First-principles data

Bi₂Sn₂Ca₅ in Cmce, orthorhombic by r²SCAN+rVV10 => average volume per atom 31 Å³ per atom
ScNbCoRu in P4mm by r2SCAN meta-GGA => average volume per atom 16 Å³ per atom